Computed values

## LaYZnGa (#216)
r2SCAN results
La 5d projected DOS at the Fermi level (states/eV per La atom): 1.12
La 4f projected DOS at the Fermi level (states/eV per La atom): 0.11
Y 4d projected DOS at the Fermi level (states/eV per Y atom): 1.17
Zn 3d projected DOS at the Fermi level (states/eV per Zn atom): 0.014
Ga 4s projected DOS at the Fermi level (states/eV per Ga atom): 0.037
Ga 4p projected DOS at the Fermi level (states/eV per Ga atom): 0.18

## HgMnTc<sub>2</sub>O<sub>8</sub> (#164)
r²SCAN+U+rVV10 shifted to the HSE06 gap results
long-wavelength index of refraction: 2.29
clamped-ion dielectric permittivity ε(∞): 5.23
refractive index at 589 nm: 3.15
double refraction at long wavelengths: 0.106
optical birefringence at 589 nm: 0.228
direct absorption edge (α = 1 μm⁻¹): 2.01 eV